Simulation summary

1. Si(111) covered by 1 ML H (one per top Si atom), etch step (*Si)SiCl3 + Cl2(g) → *SiCl + SiCl4(g) (Cl2 breaking the last Si-Si back bond), cell area 1.15 nm²: HSE06-D3(BJ)//r2SCAN+rVV10 with a CCSD(T) cluster correction (remark: not checked against measurements) adsorption energy E<sub>ads</sub> prior to reaction, with negative values for exothermic adsorption -0.27 eV, net reaction energy including product desorption, relative to the separated reactants -3.15 eV, E(adsorbed products) − E(separated reactants) -3.39 eV, ΔE<sub>des</sub> of the gaseous product 0.24 eV
2. amorphous SiO<sub>2</sub> surface with an OH density of 4.1 nm⁻², etch step (*O)2Si(OH)2 + H2O(g) → (*O)Si(OH)3 + *OH (H2O breaking the Si-O back bond, with a neighbouring group of the surface as the proton's relay), initial first coordination shell of one Si: four O neighbors at 1.60, 1.63, 1.64, 1.64 Å, in-plane cell area 1.45 nm²: ωB97M-V//r2SCAN+rVV10 (remark: not checked against measurements; one patch of a glass that a learned potential made; one site of one small amorphous model; the surface is metastable, as it has a lower form) adsorption energy E<sub>ads</sub> prior to reaction, with negative values for exothermic adsorption -0.63 eV, energy of reaction, separated reactants to product -0.18 eV, lowest reaction energy found among the sites, separated reactants to product -0.44 eV
3. bixbyite In<sub>2</sub>O<sub>3</sub>(111) with a bridging hydroxyl coverage of 3.4 OH/nm², reaction OH* + aniline → NHPh* + H2O (surface group's replacement), surface supercell of 1.78 nm²: r2SCAN+rVV10 (remark: not checked against measurements) E<sub>ads</sub> of the unreacted molecule (negative = bound) -1.66 eV, energy change from the separated reactants to the separated products, at the energetically preferred site found -0.31 eV
4. Si<sub>0.5</sub>Ge<sub>0.5</sub>(100)-(2×1), with one H on each dimer atom, etch step (*Ge)2(*SiH)GeF + HF(g) → (*Ge)(*SiH)GeF2 + *GeH (HF breaking the Ge-Ge back bond), cell area 1.22 nm²: RPBE//r2SCAN+rVV10 (remark: not checked against measurements; one random arrangement of the alloy) adsorption energy E<sub>ads</sub> prior to reaction, with negative values for exothermic adsorption -0.20 eV, energy of reaction, separated reactants to product 0.35 eV
5. 4H-SiC(0001):H (1 H per top Si), etch step (*C)3SiH + H2O(g) → (*C)3Si(OH) + H2(g) (H2O replacing H), in-plane cell area of 0.98 nm²: rev-vdW-DF2//r2SCAN+rVV10 (remark: not checked against measurements; on the hexagonally stacked one of this polytype's two terraces) adsorption energy ΔE<sub>ads</sub> of the unreacted species (more negative = more strongly bound) -0.10 eV, energy of the separated products relative to the separated reactants -0.88 eV, final-state energy relative to the separated reactants (products still adsorbed) -0.93 eV, desorption energy E<sub>des</sub> of the volatile product 0.05 eV
6. 2×2 Al adatom structure of clean AlN(000-1), reaction H2(g) → H* + H* (dissociative adsorption; H goes to the Al adatom and H to the N rest atom) at an adatom and the nearest rest atom (bare Al and bare N), surface supercell of 1.00 nm²: rev-vdW-DF2//r2SCAN+rVV10 (remark: not checked against measurements) E<sub>ads</sub> of the unreacted molecule (negative = bound) -0.12 eV, product energy referenced to the separated reactants -2.39 eV
7. hydroxylated α-Al<sub>2</sub>O<sub>3</sub>(0001) with 15.3 bridging OH/nm², reaction O-H* + ZnEt2 → O-ZnEt* + C2H6 (first ligand exchange), surface supercell of 1.37 nm²: HSE06-D3(BJ)//r2SCAN+rVV10 (remark: not checked against measurements) E<sub>ads</sub> of the unreacted molecule (negative = bound) -1.01 eV, overall reaction energy, from separated reactants to separated products -1.68 eV, reaction energy excluding product desorption (separated reactants to adsorbed products) -2.02 eV, energy of desorption of the gaseous product 0.34 eV
8. (0001) surface of β-Si<sub>3</sub>N<sub>4</sub> covered with NH<sub>2</sub> (6.0 nm⁻²) and NH (6.0 nm⁻²), reaction N-H* + SiH2(NHtBu)2 → N-SiH(NHtBu)2* + H2 (first ligand exchange), simulation cell of area 1.50 nm²: HSE06-D3(BJ)//r2SCAN+rVV10 (remark: not checked against measurements) binding energy of the reactant to the surface (negative if bound) -0.70 eV, energy of the separated products relative to the separated reactants -1.14 eV, energy change on going from infinitely separated reactants to surface-bound products, before any desorb -1.23 eV, volatile by-product desorption energy 0.09 eV
9. m-HfO<sub>2</sub>(001), clean surface, etch step SF6(g) → 2 F (each on 2 Hf) + SF4 (on 1 O) (SF6 breaking its S-F bond), cell area 1.06 nm²: rev-vdW-DF2//r2SCAN+rVV10 (remark: not checked against measurements; the surface is metastable, as it has a lower form) adsorption energy E<sub>ads</sub> prior to reaction, with negative values for exothermic adsorption -0.24 eV, energy of reaction, separated reactants to product -3.20 eV